DFT results

Formula	Space group	Theory	Remark	E_form [eV/atom]
trigonal cesium silver rhodium hydride (Cs₂AgRhH₆)	P3̄m1, no. 164	OFR2	-	-0.3
Ca2In2I3Cl3	Cm	WC	doubtful: it includes the strain energy of another functional's geometry	-1.5